Computed values

Within DFT (PBEsol), a neutral Sc-on-Zr antisite in ScZr2Au6 (C2/m) (27-atom cell) is found to have a density of states within about 0.4 eV of the Fermi level of 0.444 states/eV per atom.